DFT results

Compound	Symmetry	Case	Functional	Result
hexagonal-diamond Ge	P63/mmc	+1% uniaxial strain along [11-20]	GFN1-xTB (tight binding)	lowest zone-center optical phonon frequency (negative if imaginary) 49.11 cm⁻¹
YSc3GaN5	R3m	-	r²SCAN	lowest zone-center optical phonon frequency (negative if imaginary) 84.63 cm⁻¹; average ε∞ 9.196; mean long-wavelength refractive index 3.033